We ran transition-state theory on ωB97M-V//PBE0-D3(BJ) on the gas-phase reaction P(OtBu)3 + NH3 → P(NH2)(OtBu)2 + tBuOH (remark: not checked against measurements; the barrier from the reactants' complex may be much higher) and found that its log10(k′/s⁻¹), with k′ the pseudo-first-order rate constant at 100 Pa co-reactant and 200 °C is -15.5, its log10(k′/s⁻¹), with k′ the pseudo-first-order rate constant at 100 Pa co-reactant and 300 °C is -12.4 and its log10(k′/s⁻¹), with k′ the pseudo-first-order rate constant at 100 Pa co-reactant and 400 °C is -10.3.
We ran transition-state theory on ωB97M-V//PBE0-D3(BJ) on the gas-phase reaction GaMe2Cl + H2O → GaMeCl(OH) + CH4 (remark: not checked against measurements; the barrier from the reactants' complex may be much higher) and found that its log10(k′/s⁻¹), with k′ the pseudo-first-order rate constant at 100 Pa co-reactant and 200 °C is -4.5, its log10(k′/s⁻¹), with k′ the pseudo-first-order rate constant at 100 Pa co-reactant and 300 °C is -3.2 and its log10(k′/s⁻¹), with k′ the pseudo-first-order rate constant at 100 Pa co-reactant and 400 °C is -2.3.
When the gas-phase reaction WCl6 + NH3 → WCl5(NH2) + HCl is calculated with transition-state theory on CCSD(T)//PBE0-D3(BJ) (remark: not checked against measurements; the barrier from the reactants' complex may be much higher), the log10(k′/s⁻¹), with k′ the pseudo-first-order rate constant at 100 Pa co-reactant and 200 °C is -5.5, the log10(k′/s⁻¹), with k′ the pseudo-first-order rate constant at 100 Pa co-reactant and 300 °C is -4.1 and the log10(k′/s⁻¹), with k′ the pseudo-first-order rate constant at 100 Pa co-reactant and 400 °C is -3.0.
We ran transition-state theory on ωB97M-V//PBE0-D3(BJ) on the gas-phase reaction Co(Me-amd)3 + H2O → Co(OH)(Me-amd)2 + HMe-amd (Me-amd: N,N'-dimethylacetamidinato) (remark: not checked against measurements; the saddle lies below the separated products; the products need a change of spin; the barrier from the reactants' complex may be much higher) and found that its log10(k′/s⁻¹), with k′ the pseudo-first-order rate constant at 100 Pa co-reactant and 200 °C is -3.3, its log10(k′/s⁻¹), with k′ the pseudo-first-order rate constant at 100 Pa co-reactant and 300 °C is -2.3 and its log10(k′/s⁻¹), with k′ the pseudo-first-order rate constant at 100 Pa co-reactant and 400 °C is -1.6.
We ran transition-state theory on ωB97M-V//PBE0-D3(BJ) on the gas-phase reaction SiH2Br2 + H2O → SiHBr2(OH) + H2 (remark: not checked against measurements; the barrier from the reactants' complex may be much higher) and found that its log10(k′/s⁻¹), with k′ the pseudo-first-order rate constant at 100 Pa co-reactant and 200 °C is -12.2, its log10(k′/s⁻¹), with k′ the pseudo-first-order rate constant at 100 Pa co-reactant and 300 °C is -9.6 and its log10(k′/s⁻¹), with k′ the pseudo-first-order rate constant at 100 Pa co-reactant and 400 °C is -7.8.
We ran transition-state theory on ωB97M(2)//PBE0-D3(BJ) on the gas-phase reaction Ru(EtCp)(dmpd) + H2 → Ru(dmpd)H + EtCpH (dmpd: 2,4-dimethylpentadienyl) (remark: not checked against measurements; the saddle lies below the separated products; far from the other functionals; oxidative addition wasn't searched) and found that its log10(k′/s⁻¹), with k′ the pseudo-first-order rate constant at 100 Pa co-reactant and 200 °C is -25.8, its log10(k′/s⁻¹), with k′ the pseudo-first-order rate constant at 100 Pa co-reactant and 300 °C is -19.4 and its log10(k′/s⁻¹), with k′ the pseudo-first-order rate constant at 100 Pa co-reactant and 400 °C is -14.9.
When the gas-phase reaction Ta(OEt)5 + H2O → Ta(OH)(OEt)4 + EtOH is calculated with transition-state theory on r2SCAN-D4//PBE0-D3(BJ) (remark: not checked against measurements; the saddle lies below the separated products; the reactants first form a complex; the barrier from the reactants' complex may be much higher), the log10(k′/s⁻¹), with k′ the pseudo-first-order rate constant at 100 Pa co-reactant and 200 °C is 4.0, the log10(k′/s⁻¹), with k′ the pseudo-first-order rate constant at 100 Pa co-reactant and 300 °C is 3.6 and the log10(k′/s⁻¹), with k′ the pseudo-first-order rate constant at 100 Pa co-reactant and 400 °C is 3.4.
We ran transition-state theory on ωB97M-V on the gas-phase reaction In(NMe2)3 + H2S → In(NMe2)2(SH) + HNMe2 (remark: not checked against measurements; the reactants first form a complex; the barrier from the reactants' complex may be much higher) and found that its log10(k′/s⁻¹), with k′ the pseudo-first-order rate constant at 100 Pa co-reactant and 200 °C is 4.6, its log10(k′/s⁻¹), with k′ the pseudo-first-order rate constant at 100 Pa co-reactant and 300 °C is 4.2 and its log10(k′/s⁻¹), with k′ the pseudo-first-order rate constant at 100 Pa co-reactant and 400 °C is 3.9.
When the gas-phase reaction Se(SiMe3)2 + H2O → Se(SiMe3)(OH) + SiHMe3 is calculated with transition-state theory on PBE0-D3(BJ) (remark: not checked against measurements; the barrier from the reactants' complex may be much higher), the log10(k′/s⁻¹), with k′ the pseudo-first-order rate constant at 100 Pa co-reactant and 200 °C is -38.8, the log10(k′/s⁻¹), with k′ the pseudo-first-order rate constant at 100 Pa co-reactant and 300 °C is -31.4 and the log10(k′/s⁻¹), with k′ the pseudo-first-order rate constant at 100 Pa co-reactant and 400 °C is -26.3.
We ran transition-state theory on ωB97M-V//PBE0-D3(BJ) on the gas-phase reaction Mg(NEtMe)2 + NH3 → Mg(NH2)(NEtMe) + HNEtMe (remark: not checked against measurements; the saddle lies below the separated products; the reactants first form a complex; the barrier from the reactants' complex may be much higher) and found that its log10(k′/s⁻¹), with k′ the pseudo-first-order rate constant at 100 Pa co-reactant and 300 °C is 6.7 and its log10(k′/s⁻¹), with k′ the pseudo-first-order rate constant at 100 Pa co-reactant and 400 °C is 6.1.
We ran transition-state theory on ωB97M-V//PBE0-D3(BJ) on the gas-phase reaction SiH2(NMe2)2 + HF → SiHF(NMe2)2 + H2 (remark: not checked against measurements; the barrier from the reactants' complex may be much higher) and found that its log10(k′/s⁻¹), with k′ the pseudo-first-order rate constant at 100 Pa co-reactant and 200 °C is -8.5, its log10(k′/s⁻¹), with k′ the pseudo-first-order rate constant at 100 Pa co-reactant and 300 °C is -6.7 and its log10(k′/s⁻¹), with k′ the pseudo-first-order rate constant at 100 Pa co-reactant and 400 °C is -5.4.
We ran transition-state theory on ωB97M(2)//PBE0-D3(BJ) on the gas-phase reaction Ti(NEtMe)4 + H2O → Ti(NEtMe)3(OH) + HNEtMe (remark: not checked against measurements; the barrier from the reactants' complex may be much higher) and found that its log10(k′/s⁻¹), with k′ the pseudo-first-order rate constant at 100 Pa co-reactant and 200 °C is 0.2, its log10(k′/s⁻¹), with k′ the pseudo-first-order rate constant at 100 Pa co-reactant and 300 °C is 0.4 and its log10(k′/s⁻¹), with k′ the pseudo-first-order rate constant at 100 Pa co-reactant and 400 °C is 0.6.